Computed values

Compound & System & Theory & Wiberg bond order (WBO) of the silicon–phosphorus bond to the leaving group & IAO-derived charge of the silicon center [e] & Leaving-phosphorus IAO charge [e] \\
\hline
fourth transition state in the aqueous oxidation of the Si-P bond of SiH2(OH)-PH2 (a cluster model of phosphorus-doped silicon) by H2SO5 & 3 further explicit waters, etchant at 1 mol/L, its parts already together, multistep oxidation; at this point: Si-P breaks & ωB97M-V/SMD//B3LYP-D4 & 0.29 & 1.27 & 0.66 \\